compound, symmetry, case, theory, remark, density of states within about 0.4 eV of the Fermi level [states/eV per atom]
monoclinic Sc₃Ir₂Cu, "P2/m, No. 10", -, r2SCAN, -, 0.490
tetragonal PdAu₁₂Ag₃, "P4/mmm, No. 123", -, AM05, -, 0.306
monoclinic CaPd₆In₆, "C2/m, No. 12", "neutral In-on-Pd antisite (In_Pd) (site 1 of 2), supercell size: 26 atoms", PBEsol, -, 0.440
tetragonal La₂SbSe, "P4/mmm, No. 123", "neutral vacancy on the La sublattice (V_La) (next to 4 Sb and 2 Se), supercell size: 32 atoms", r2SCAN, doubtful, 0.361
trigonal NiBiTe, "P3m1, No. 156", -, r2SCAN+SOC, -, 0.432
monoclinic Sr₆AgIn, "C2/m, No. 12", -, r2SCAN+D3(BJ), -, 0.914
Mg6ZnAl, C2/m, "neutral Mg vacancy (next to 2 Al, 8 Mg and 2 Zn), 32-atom cell", PBEsol, -, 0.403
monoclinic TaW₃S₄Se₄, "Cm, No. 8", -, LDA, -, 0.285